Calculated properties

formula  case  theory  remark  lower limit of log10 of the uptake rate on Mo(110) over that on H-terminated SiC (400 °C)  lower limit of log10 of the uptake rate on Mo(110) over that on H-terminated SiC (550 °C)  upper limit of log10 of the uptake rate on Mo(110) over that on H-terminated SiC (400 °C)  upper limit of log10 of the uptake rate on Mo(110) over that on H-terminated SiC (550 °C)
bare Mo(110) versus 4H-SiC(0001), with one H on each top Si atom  initial uptake of MoO2Cl2 after the inhibitor (dimethylamino)trimethylsilane (100 Pa; a full layer wherever it stays), at 10 Pa precursor  transition-state theory on rev-vdW-DF2//r²SCAN+rVV10 (no better than guessing on published processes)  this method missed its lab check on sticking probabilities; first steps on ideal surfaces, not a film's selectivity; the limits are for a further step that takes 1 s or no time; this approach missed its lab check on selectivity; uptake on Mo(110) may be too high  11.6  10.3  13.5  14.1